Computed values

Calculations on Zr3IrRh2Zn3 (P-62m) with r²SCAN yield a ρ of 9.544 g/cm3, a mean nearest-neighbour distance of 2.661 angstrom, a lattice parameter along the a axis of 7.186 angstrom, a c lattice constant of 3.376 angstrom and a Rh-site bond length averaged over the 9 nearest neighbours of 2.735 angstrom.